First-principles data

Compound & Space group & System & Theory & Magnetic moment per atom [Bohr magnetons per atom] \\
\hline
nickel phosphorus triselenide & R3 & (0001) biaxial strain, ε = -1.5% & rev-vdW-DF2 & 0.00 \\
TiCoPtAl & Pmmm & - & r²SCAN & 0.33 \\
Co₃Pd & C2/m & keeping the Co₃Cu lattice & GGA-PBE & 1.35 \\
Mn₃Co₃Sn₂ & P-4m2 & (001) biaxial strain, ε = -2.4% & RPBE & 1.44 \\